Calculated properties

compound	space group	theory	remark	ΔE_mix vs. Fm-3m K and Fm-3m Pb [meV/atom]
KPb	P4/mmm	DFT-r2SCAN	doubtful: the cell and its end members may not have kept one structure	-135.8